{"formula": "CoSi₂ thermal ALD with alternating Co(CO)₃(NO) and SiH₃CH₃ pulses, Co(CO)₃(NO) first, on Si-terminated CoSi₂(111)", "case": "doses: 10 Pa for 2 s then 100 Pa for 10 s, with 5 s purges", "xc": "a mean-field microkinetic model on RPBE//rev-vdW-DF2 (worse than guessing on published processes)", "remark": "this model missed its lab check; the model has no sink for the precursor's carbon, so any that stays limits growth; saturation is unsure, as dense layers rebuild the surface; no growth of CoSi2; that may be false, as this functional puts deposition too far uphill; not yet steady", "net Co GPC at 400 °C [atoms/nm²]": 0.00, "net Si GPC at 400 °C [atoms/nm²]": 0.00}
{"formula": "Co(acac)2/SiH₃N(CH₃)₂ thermal ALD process for CoSi on CoSi(100) with mixed Co/Si termination", "case": "doses: 10 Pa for 2 s then 100 Pa for 10 s, with 5 s purges, acac: acetylacetonate", "xc": "a mean-field microkinetic model on r2SCAN+rVV10//rev-vdW-DF2 (worse than guessing on published processes)", "remark": "this model missed its lab check; growth from the precursor alone may be false; the model has no sink for the precursor's carbon, so any that stays limits growth; the precursor may be bound too weakly, as this method favours another spin; the slab's lower magnetic state isn't used; no growth of CoSi, with solid SiO2 favoured; that may be false, as this functional puts deposition too far uphill", "net Co GPC at 100 °C [atoms/nm²]": 0.00, "net Si GPC at 100 °C [atoms/nm²]": 0.00, "net Co GPC at 200 °C [atoms/nm²]": 0.00, "net Si GPC at 200 °C [atoms/nm²]": 0.00, "net Co GPC at 300 °C [atoms/nm²]": 0.00, "net Si GPC at 300 °C [atoms/nm²]": 0.00}